DFT results

Within PET-OMat-S (machine-learned potential), the Cr-Pb compound CrPb2 (P6_222, hexagonal) is found to have a volume of 26.3 Å³/atom.